First-principles data

- InSbSeTe$_2$, two-dimensional (2D) nanosheet: GGA-PBE mean in-plane Young's modulus of the sheet 39.15 N/m
- AlB2N3 (P-6m2): rev-vdW-DF2 volume 10.8 Å³/atom